At the G0W0@ωB97X-D3(BJ)//ωB97X-D3(BJ) level, gaseous CCl2I2 (name: dichlorodiiodomethane) shows an electron binding energy of occupied level 1, numbered downward from the highest with degenerate levels taken together of 9.6 eV, an electron binding energy of occupied level 2, numbered downward from the highest with degenerate levels taken together of 10.0 eV, an electron binding energy of occupied level 3, numbered downward from the highest with degenerate levels taken together of 10.3 eV, an electron binding energy of occupied level 4, numbered downward from the highest with degenerate levels taken together of 10.7 eV, an electron binding energy of occupied level 5, numbered downward from the highest with degenerate levels taken together of 11.1 eV and an electron binding energy of occupied level 6, numbered downward from the highest with degenerate levels taken together of 11.9 eV.

According to G0W0@ωB97X-D3(BJ)//ωB97X-D3(BJ), gaseous B(CH2Ph)Cl2 (name: (benzyl)dichloroborane) has an electron binding energy of occupied level 1, numbered downward from the highest with degenerate levels taken together of 9.0 eV, an electron binding energy of occupied level 2, numbered downward from the highest with degenerate levels taken together of 9.3 eV, an electron binding energy of occupied level 3, numbered downward from the highest with degenerate levels taken together of 11.6 eV, an electron binding energy of occupied level 4, numbered downward from the highest with degenerate levels taken together of 11.6 eV, an electron binding energy of occupied level 5, numbered downward from the highest with degenerate levels taken together of 12.0 eV and an electron binding energy of occupied level 6, numbered downward from the highest with degenerate levels taken together of 12.3 eV.

At the G0W0@ωB97X-D3(BJ)//ωB97X-D3(BJ) level, gaseous LiF (name: lithium fluoride) shows an electron binding energy of occupied level 1, numbered downward from the highest with degenerate levels taken together of 11.3 eV.

At the G0W0@ωB97X-D3(BJ)//ωB97X-D3(BJ) level, gaseous ZrCp(OH)2 (name: (cyclopentadienyl)dihydroxozirconium) (remark: not checked against measurements) shows an electron binding energy of occupied level 1, numbered downward from the highest with degenerate levels taken together of 5.9 eV, an electron binding energy of occupied level 2, numbered downward from the highest with degenerate levels taken together of 9.0 eV, an electron binding energy of occupied level 3, numbered downward from the highest with degenerate levels taken together of 9.2 eV, an electron binding energy of occupied level 4, numbered downward from the highest with degenerate levels taken together of 11.0 eV, an electron binding energy of occupied level 5, numbered downward from the highest with degenerate levels taken together of 11.3 eV and an electron binding energy of occupied level 6, numbered downward from the highest with degenerate levels taken together of 11.5 eV.

According to G0W0@ωB97X-D3(BJ)//ωB97X-D3(BJ), gaseous NbF5(py) (name: pentafluoro(pyridine)niobium) (remark: not checked against measurements) has an electron binding energy of occupied level 1, numbered downward from the highest with degenerate levels taken together of 10.7 eV, an electron binding energy of occupied level 2, numbered downward from the highest with degenerate levels taken together of 11.6 eV, an electron binding energy of occupied level 3, numbered downward from the highest with degenerate levels taken together of 12.3 eV, an electron binding energy of occupied level 4, numbered downward from the highest with degenerate levels taken together of 13.7 eV, an electron binding energy of occupied level 5, numbered downward from the highest with degenerate levels taken together of 14.0 eV and an electron binding energy of occupied level 6, numbered downward from the highest with degenerate levels taken together of 14.3 eV.

At the G0W0@ωB97X-D3(BJ)//ωB97X-D3(BJ) level, gaseous VO(OH) (name: hydroxooxovanadium) (remark: not checked against measurements) shows an electron binding energy of occupied level 1, numbered downward from the highest with degenerate levels taken together of 8.6 eV, an electron binding energy of occupied level 2, numbered downward from the highest with degenerate levels taken together of 11.3 eV, an electron binding energy of occupied level 3, numbered downward from the highest with degenerate levels taken together of 11.5 eV, an electron binding energy of occupied level 4, numbered downward from the highest with degenerate levels taken together of 12.1 eV, an electron binding energy of occupied level 5, numbered downward from the highest with degenerate levels taken together of 16.7 eV and an electron binding energy of occupied level 6, numbered downward from the highest with degenerate levels taken together of 27.0 eV.

According to G0W0@ωB97X-D3(BJ)//ωB97X-D3(BJ), gaseous Al(allyl)Me2 (name: (allyl)dimethylaluminium) has an electron binding energy of occupied level 1, numbered downward from the highest with degenerate levels taken together of 8.8 eV.

At the G0W0@ωB97X-D3(BJ)//ωB97X-D3(BJ) level, gaseous TiCl2I (name: dichloroiodotitanium) (remark: not checked against measurements) shows an electron binding energy of occupied level 1, numbered downward from the highest with degenerate levels taken together of 9.6 eV, an electron binding energy of occupied level 2, numbered downward from the highest with degenerate levels taken together of 10.4 eV, an electron binding energy of occupied level 3, numbered downward from the highest with degenerate levels taken together of 11.4 eV, an electron binding energy of occupied level 4, numbered downward from the highest with degenerate levels taken together of 11.5 eV, an electron binding energy of occupied level 5, numbered downward from the highest with degenerate levels taken together of 12.4 eV and an electron binding energy of occupied level 6, numbered downward from the highest with degenerate levels taken together of 12.6 eV.

At the G0W0@ωB97X-D3(BJ)//ωB97X-D3(BJ) level, gaseous TaF5(OMe2) (name: (dimethyl ether)pentafluorotantalum) (remark: not checked against measurements) shows an electron binding energy of occupied level 1, numbered downward from the highest with degenerate levels taken together of 12.4 eV, an electron binding energy of occupied level 2, numbered downward from the highest with degenerate levels taken together of 14.0 eV, an electron binding energy of occupied level 3, numbered downward from the highest with degenerate levels taken together of 14.3 eV, an electron binding energy of occupied level 4, numbered downward from the highest with degenerate levels taken together of 14.5 eV, an electron binding energy of occupied level 5, numbered downward from the highest with degenerate levels taken together of 14.7 eV and an electron binding energy of occupied level 6, numbered downward from the highest with degenerate levels taken together of 15.1 eV.

At the G0W0@ωB97X-D3(BJ)//ωB97X-D3(BJ) level, gaseous YCp2(SiH3) (name: bis(cyclopentadienyl)(silyl)yttrium) (remark: not checked against measurements) shows an electron binding energy of occupied level 1, numbered downward from the highest with degenerate levels taken together of 7.8 eV, an electron binding energy of occupied level 2, numbered downward from the highest with degenerate levels taken together of 9.0 eV, an electron binding energy of occupied level 3, numbered downward from the highest with degenerate levels taken together of 9.3 eV, an electron binding energy of occupied level 4, numbered downward from the highest with degenerate levels taken together of 10.9 eV, an electron binding energy of occupied level 5, numbered downward from the highest with degenerate levels taken together of 13.0 eV and an electron binding energy of occupied level 6, numbered downward from the highest with degenerate levels taken together of 13.3 eV.

According to G0W0@ωB97X-D3(BJ)//ωB97X-D3(BJ), gaseous WCp(NO) (name: (cyclopentadienyl)(nitrosyl)tungsten) (remark: not checked against measurements; a ground state's spin is unsure; spin-contaminated) has an electron binding energy of occupied level 1, numbered downward from the highest with degenerate levels taken together of 6.6 eV, an electron binding energy of occupied level 2, numbered downward from the highest with degenerate levels taken together of 7.2 eV, an electron binding energy of occupied level 3, numbered downward from the highest with degenerate levels taken together of 7.5 eV, an electron binding energy of occupied level 4, numbered downward from the highest with degenerate levels taken together of 7.7 eV, an electron binding energy of occupied level 5, numbered downward from the highest with degenerate levels taken together of 7.8 eV and an electron binding energy of occupied level 6, numbered downward from the highest with degenerate levels taken together of 7.8 eV.

At the G0W0@ωB97X-D3(BJ)//ωB97X-D3(BJ) level, gaseous Ti(SH)3 (name: tris(sulfanyl)titanium) (remark: not checked against measurements) shows an electron binding energy of occupied level 1, numbered downward from the highest with degenerate levels taken together of 8.7 eV, an electron binding energy of occupied level 2, numbered downward from the highest with degenerate levels taken together of 10.2 eV, an electron binding energy of occupied level 3, numbered downward from the highest with degenerate levels taken together of 10.9 eV, an electron binding energy of occupied level 4, numbered downward from the highest with degenerate levels taken together of 11.7 eV, an electron binding energy of occupied level 5, numbered downward from the highest with degenerate levels taken together of 11.7 eV and an electron binding energy of occupied level 6, numbered downward from the highest with degenerate levels taken together of 14.1 eV.